First-principles data

BaLaBiBeS5 [P212121] / r2SCAN+rVV10 / energy above competing phases 23 meV/atom
B8 MgTe, (10-10) slab / r2SCAN+rVV10 / surface energy 0.61 J/m²
Hf2TiSi2 [P4/mbm] / r²SCAN / magnetic moment 0.00 μB per atom
In₄Al₂S₉ [Cmc2₁] / r2SCAN+rVV10 / density 3.90 g/cm³ / energy above competing phases 7 meV/atom / cohesive energy 3.98 eV/atom
Ra2PoO4 [I4/mmm] / r²SCAN / volume 19.7 Å³ per atom
La₆ReO₁₂ [R-3] / r²SCAN / mean surface energy of the equilibrium shape 0.68 J/m² / share of the equilibrium shape on its main form of face 72 % / flatness of the equilibrium shape 1 / elongation of the equilibrium shape 1.05 / sphericity of the equilibrium shape 0.86 / formation energy of a 5 nm particle -3.245 eV per atom
Pt₄CdGa₄Si₃ [R3m] / r²SCAN / magnetic moment 0.00 μB per atom
NaLi₃WO₅ [P-1] / HSE06 / calculated least direct gap 5.12 eV